DFT (PBEsol) gives SnPb3S3Se (R3m) (remark: without LO-TO splitting) a maximum zone-center phonon frequency (no LO-TO splitting) of 227 cm-1.

AM05 gives Ni4GeSi (P4/mmm) a mean atomic volume of 12.5 Å^3/atom.